InGaZnO4 (amorphous, low density, 5.24 g/cm³), Zn atom (bonded to 3 O and 1 H; to 4 O without the defect; 1.89 Å from the defect) at an O vacancy holding one H (charge +1; as H on metal; the missing O was bonded to 1 In, 2 Ga and 1 Zn; nearest metals Ga at 2.0 Å, Ga at 2.0 Å, Zn at 2.1 Å, In at 2.4 Å and Zn at 3.7 Å); HSE06 on r2SCAN geometries (remark: such values missed their lab check; a learned potential made the glass; the structure isn't a minimum in HSE06); C_Q(⁶⁷Zn): -35.1 MHz